Calculated properties

NbOF3 in Imm2 by r²SCAN+rVV10 => crystallographic density D_x 4.30 g/cm^3, decomposition energy (negative if stable) 66 meV/atom, cohesion energy 5.67 eV per atom
KHfReO6 in P4/nmm by DFT (r2SCAN) => crystallographic density D_x 6.75 g/cm^3, decomposition energy (negative if stable) 176 meV/atom, cohesion energy 5.99 eV per atom
LaWN3 in R3m by DFT (r2SCAN) => crystallographic density D_x 9.24 g/cm^3, decomposition energy (negative if stable) 13 meV/atom
TiTaNb5Mo in R3m by r²SCAN+rVV10 => crystallographic density D_x 9.44 g/cm^3, cohesion energy 6.68 eV per atom, N(E_F) 0.94 per eV per atom
Co2TeO6 in P42/mnm by r²SCAN+U+rVV10 => crystallographic density D_x 6.62 g/cm^3, decomposition energy (negative if stable) -11 meV/atom
CuMo2Cl7 in P-1 by r²SCAN+rVV10 => crystallographic density D_x 3.87 g/cm^3, cohesion energy 3.65 eV per atom
CdUF6 in P-6 by DFT (r2SCAN) => crystallographic density D_x 6.83 g/cm^3, cohesion energy 4.91 eV per atom
Ca2LuRuO6 in P21/c by DFT (r2SCAN) => crystallographic density D_x 6.04 g/cm^3, decomposition energy (negative if stable) -9 meV/atom, cohesion energy 5.93 eV per atom
AgRe2O6 in P4/mmm by DFT (r2SCAN) => crystallographic density D_x 8.67 g/cm^3, cohesion energy 5.34 eV per atom, N(E_F) 0.218 per eV per atom
KNaThF6 in P-3 by DFT (r2SCAN) => crystallographic density D_x 5.03 g/cm^3, decomposition energy (negative if stable) -7 meV/atom, cohesion energy 5.33 eV per atom [measured: density 4.987 g/cm³ (X-ray density, X-ray diffraction)]
Ba5Ga5Pb in P-6m2 by DFT (r2SCAN) => crystallographic density D_x 5.98 g/cm^3, decomposition energy (negative if stable) 9 meV/atom, cohesion energy 3.07 eV per atom, N(E_F) 0.35 per eV per atom
NiIr4 in Immm by DFT (r2SCAN) => crystallographic density D_x 20.27 g/cm^3, decomposition energy (negative if stable) 19 meV/atom, cohesion energy 6.62 eV per atom, N(E_F) 1.06 per eV per atom
K4Al3Si3O12Cl in P-43n by DFT (r2SCAN) => crystallographic density D_x 2.28 g/cm^3, decomposition energy (negative if stable) 3 meV/atom, cohesion energy 5.72 eV per atom
BeBCN3 in Cmc21 by DFT (r2SCAN) => crystallographic density D_x 2.57 g/cm^3, decomposition energy (negative if stable) 42 meV/atom, cohesion energy 6.14 eV per atom
KTl2CrF6 in Fm-3m by r²SCAN+U => crystallographic density D_x 5.98 g/cm^3
PbSeBr6 in R-3 by r²SCAN+rVV10 => crystallographic density D_x 5.11 g/cm^3, decomposition energy (negative if stable) 70 meV/atom, cohesion energy 2.26 eV per atom